{"compound": "AcNiGe", "space_group": "I41md", "method": "r2SCAN meta-GGA", "modulus of rigidity (G) [GPa]": 34, "elastic modulus (E) [GPa]": 90}